compound  space group  method  opposite-spin valence band edge below the VBM [eV]  E_CBM(opposite spin) − E_CBM [eV]
K3Np(PO4)2  P21/m  r2SCAN+U  2.43  0.59
KGeVTe₃  No. 11  r2SCAN+rVV10  0.02  0.85
BiMg30NiO32  Pmmm  r2SCAN+U  0.84  0.01
KMn2O(HPO4)(PO4)  P21/m  r2SCAN+U  1.07  2.43
TlCeCdBr₆  No. 163  r2SCAN+U  0.81  0.54
GdBr₃·6H₂O  No. 13  r2SCAN+rVV10  0.01  0.97
AmCl5  P-1  r2SCAN+rVV10  0.91  1.78
fenaksite (KNaFeSi₄O₁₀)  -  r2SCAN+U  1.21  0.03
C₇H₅FeNO₅  No. 14  r2SCAN+rVV10  1.37  0.23
Ra₂Cu₂VF₁₂  No. 2  r2SCAN+U  0.89  0.75
Nb₃W(PO₄)₆  No. 146  r2SCAN+U  2.65  0.04
Sr₇CaMn₅Ti₃O₂₄  No. 8  r2SCAN+U  0.06  0.00
Tl₃PuSb₂Se₆  No. 12  r2SCAN+rVV10  0.36  0.02
NpSe₂I₁₂  No. 166  r2SCAN+rVV10  0.08  0.28
Ce₂Ge₃O₉  No. 2  r2SCAN+U  2.66  0.06
Co₆OF₁₁  No. 8  r2SCAN+U  0.07  2.08
NiP₅O₁₄  No. 14  r2SCAN+U  0.06  5.60
C₂₆H₂₀Eu₂N₄O₁₈  No. 2  r2SCAN+rVV10  0.17  2.67
K₄YNp₃Se₈  No. 166  r2SCAN+rVV10  1.53  0.35
Mg₂MnPuO₆  No. 146  r2SCAN+U  1.04  1.37
nickel tantalate  No. 150  r2SCAN+U  0.22  0.01
KAgPuCl₆  No. 163  r2SCAN+U  0.09  1.11
La₂CrNpS₆  No. 14  r²SCAN  1.49  0.98
GaMo₄S₈  No. 160  r²SCAN  0.09  1.03